Benchmark for tetragonal GdOBr

Lattice constant a: lab: 3.895 Å | calculated: DFT-PBE 3.9 Å
Lattice constant c: lab: 8.116 Å | calculated: DFT-PBE 9.137 Å